Calculations on interstitial C near the interface of SiO2 on the polar faces of 4H-SiC (model 3) (0.6 Å into the amorphous SiO2 from interface 2, the C face, (000-1), of 4H-SiC against SiO2, bonded to 1 C + 1 O at charge +2, bonded to 1 C + 1 H + 1 O + 1 Si at charge -2) with DFT-r2SCAN (remark: one site in one model; one charge is only metastable; includes a wider rearrangement of the stack; the defect moves or rebonds away from this site; the same calculation in HSE06 missed its lab check) yield a transition level above valence band of 4H-SiC (0/-1) of 2.89 eV, a transition level above valence band of 4H-SiC (0/-2) of 2.81 eV and a transition level above valence band of 4H-SiC (-1/-2) of 2.73 eV.